Computed values

- Sc<sub>3</sub>Ti<sub>5</sub>N<sub>8</sub>(01-12) (#166): r2SCAN+rVV10 surface energy σ 1.70 J/m2
- gahnite (zinc aluminate): the study of doping limits (r2SCAN, against HSE06's band edges) n-type Fermi-level pinning position below the conduction band edge 0.64 eV, p-type doping limit above the VBM 1.84 eV
- FeAl (iron monoaluminide) (#123): r2SCAN magnetisation μ<sub>0M</sub> 0.00 T, magnitude of the spin polarisation of the Fermi-level density of states 0.00 %
- Na<sub>2</sub>HgSiTe<sub>4</sub> (#121): an optimally tuned hybrid (PBE-based, with a spin-orbit correction) offset of the lowest direct gap above the band gap, calculated with the optimally tuned hybrid 0.08 eV
- RhV<sub>2</sub>S<sub>4</sub> (#12): r2SCAN+rVV10 E<sub>form</sub> -1.05 eV/atom
- Cu<sub>2</sub>Ge<sub>3</sub>O<sub>8</sub> (#12): r2SCAN+rVV10 E<sub>form</sub> -1.48 eV/atom
- ScSbO<sub>4</sub> (#65): r2SCAN modulus of elasticity in shear 100 GPa, E 256 GPa
- Ga2Te3 (Cc), (010) surface: r2SCAN (remark: on (010), C next to Ga, H to Ga and Te) CH<sub>4</sub> dissociation barrier relative to the adsorbed molecule at the r2SCAN level 1.71 eV, r2SCAN CH<sub>4</sub>(g) dissociative chemisorption barrier 1.611 eV, E<sub>TS</sub>(CH<sub>4</sub> dissociation, r²SCAN) 1.61 eV
- CdIn2SiN4 (I-42m), (101) surface: r2SCAN surface energy σ 1.93 J/m2
- CaPtSi3 (I4mm), (100) surface: r2SCAN (remark: on (100), S nearest to Ca, H to Si) H<sub>2</sub>S dissociation barrier relative to the adsorbed molecule at the r2SCAN level 0.15 eV, E<sub>TS</sub>(H<sub>2</sub>S dissociation, r²SCAN) -0.407 eV
- Ac<sub>2</sub>Au<sub>2</sub>Pb (#127): r2SCAN net magnetization 0.00 Bohr magnetons per atom
- Ti<sub>4</sub>GeN<sub>2</sub> (#194): r2SCAN (remark: the magnetic order is undecided) largest atomic magnetic moment 0.23 μB, magnetisation μ<sub>0M</sub> 0.00 T, magnitude of the spin polarisation of the Fermi-level density of states 0.00 %, ferromagnetic stabilization energy relative to the lowest competing magnetic order -1 meV per magnetic atom